Simulation summary

[HSEsol] TmZn2 (Imma): net moment = 0.69 μB per atom
[r2SCAN+SOC] Cu3RbSSe (P3m1): volume = 26.1 Å³ per atom
[DFT (PBEsol)] MnCoPtNi (Pmmm), +0.75% biaxial strain in the (001) plane: volume = 12.0 Å³ per atom
[r2SCAN meta-GGA] Be2CdSe2Te4Zn3 (C2), +2% uniaxial strain along [100], other dimensions held (remark: without LO-TO splitting): top optical phonon = 448 cm⁻¹
[PET-OMat-S (machine-learned potential)] CuGeS4Tl (I-4) (remark: without LO-TO splitting): top optical phonon = 362 cm⁻¹
[r2SCAN meta-GGA] Ba2BiBrCa2Te2 (I4/mmm) (remark: doubtful: the cell and its end members may not have kept one structure): energy of mixing from Ba4BiTe2Br and Ca4BiTe2Br in the I4/mmm structure = 65.78 meV/atom
[r2SCAN meta-GGA] Al3B2P3Sb2 (R3m) (remark: doubtful: the result may have an error that comes from the set-up or the analysis): mean distance from the Sb site to its first shell of neighbours = 2.387 Å
[AK13] Na2InGaSe4 (I-4): mean electronic relative permittivity = 4.159, long-wavelength refractive index (mean over directions) = 2.039, birefringence (extraordinary less ordinary index) = 0.018
[HSE06 hybrid DFT] GaNiTa (F-43m), +2% biaxial strain in the (001) plane, other dimensions held: calculated smallest direct gap = 0.371 eV, energy relative to the unstrained cell = 15.61 meV/atom, mean in-plane stress, positive in tension = 7.741 GPa
[DFT (PBEsol)] Li2RaS4Si (I-42m): calculated smallest direct gap = 2.632 eV
[DFT (PBEsol)] GdSnN (P4/nmm), at 2 GPa: lowest optical phonon at the zone centre (negative if imaginary) = 43.93 cm⁻¹
[TPSS] Ba2CaS2Se2Sn (P2/m) (remark: doubtful: it includes the strain energy of another functional's geometry): energy of mixing from Ba2CaSnSe4 and Ba2CaSnS4 in the P2/m structure = 15.96 meV/atom
[HSE06 hybrid DFT] Al2Ir2NiTi3Zn (Amm2): density of states within about 0.2 eV of the Fermi level = 0.385 states/eV per atom
[r2SCAN meta-GGA] OTe3Zn4 (P-43m), +3% biaxial strain in the (001) plane, other dimensions held: density of states within about 0.2 eV of the Fermi level = 0.137 states/eV per atom, energy relative to the unstrained cell = 16.66 meV/atom, mean in-plane stress, positive in tension = 3.562 GPa
[DFT (PBEsol)] Cd2SSe4Zn3 (R3m): calculated smallest direct gap = 0.762 eV
[HSE06 hybrid DFT] Pd2Zr (Fddd) (remark: doubtful: it includes the strain energy of another functional's geometry): energy of formation = -0.95 eV per atom